Simulation summary

According to hybrid DFT (HSE06), SrRuGe₃ (I4mm, no. 107) has a calculated energy gap of 0.00 eV.
At the hybrid DFT (HSE06) level, FeCoNi₂ (P4/mmm, no. 123) ((001) plane strained biaxially by -2%) shows a calculated energy gap of 0.00 eV.
At the evGW0@r2SCAN level, Rb₂PdSe₂ (Immm, no. 71) (using the Cs₂PdSe₂ cell parameters) shows a calculated energy gap of 2.48 eV.
At the LDA (VWN) level, SrPb₂Bi (P4/mmm, no. 123) ((110) plane strained biaxially by +0.8%) shows a calculated energy gap of 0.00 eV.
At the hybrid DFT (HSE06) level, AgCu₂PS₄ (Pmn2₁, no. 31) ((001) biaxial strain, ε∥ = +1.6%, ε⊥ = 0) shows a calculated energy gap of 2.31 eV.
According to mBJ, CdPb₂I₆ (C2/m, no. 12) (using the MgPb₂I₆ cell parameters) has a calculated energy gap of 2.89 eV.
According to hybrid DFT (HSE06), ordered PbS₀.₅Te₀.₅ (R3̄m, no. 166) has a calculated energy gap of 0.87 eV.
According to hybrid DFT (HSE06), Ca₂Pt₃Cu (R3̄m, no. 166) has a calculated energy gap of 0.00 eV.